Calculated properties

[optB86b-vdW on r²SCAN geometries] tetragonal Ta4N5 (space group No. 87), point defect Rh_{N}, energetically preferred site among the inequivalent ones (remark: not checked against measurements): solution energy (against bulk Rh and N2) = 3.36 eV
[PBEsol on r²SCAN geometries] hexagonal NbSi2 (space group No. 180), point defect K_{Si}, chemical potentials bounded by the elemental phases or spontaneous vacancy formation, competing compounds not considered (remark: not checked against measurements): solution energy (Nb-rich, K from bulk K) = 5.39 eV, solution energy (Si-rich, K from bulk K) = 6.38 eV
[RPBE on r²SCAN geometries] cubic NbC (space group No. 225), point defect Ga_{Nb} (remark: not checked against measurements; the ideal crystal is unstable in this method): solution energy (against bulk Ga and bulk Nb) = 3.95 eV
[RPBE on r²SCAN geometries] TiC (space group Fm-3m), Pd on C's site (remark: not checked against measurements): solution energy (against bulk Pd and diamond) = 4.25 eV
[r²SCAN+rVV10] amorphous ZrSiO4, one triplet O2 molecule, at one cell's lowest site, centred 2.42 Å from the nearest atom of the undisturbed glass, closest contact O to O 2.60 Å (remark: not checked against measurements; a learned potential made the glass; the search can miss sites where the gas takes an electron or reacts): solution energy (from the free gas, negative if bound) = 0.02 eV, zero-point correction to the solution energy = 0.04 eV
[optB86b-vdW on r²SCAN geometries] cubic Mo3Si (space group No. 223), vanadium interstitial (remark: not checked against measurements): solution energy (against bulk V) = 5.93 eV
[PBEsol on r²SCAN geometries] NiSi2 (space group Fm-3m), Na on Ni's site (remark: not checked against measurements): solution energy (against bulk Na and bulk Ni) = 6.15 eV
[r²SCAN+rVV10] glassy SiO_x at x = 1.75 (Si40O70 structural model), one NH3 molecule, lowest-energy site in one cell, centered 2.4 Å from the nearest atom of the pristine glass, shortest contact N–Si 2.04 Å (remark: not checked against measurements; the glass is a bond-switching model): solution energy (from the free gas, negative if bound) = -0.71 eV, zero-point correction to the solution energy = 0.15 eV